Simulation summary

KPtS6I (P-31c) was studied in DFT-PBEsol, where its energy relative to the P312 ordering equals 0.111 meV per atom.
SrGeTeS6 (P-31c) was studied in SCAN (remark: doubtful: it includes the strain energy of another functional's geometry), where its energy relative to the P312 ordering equals 0.136 meV per atom.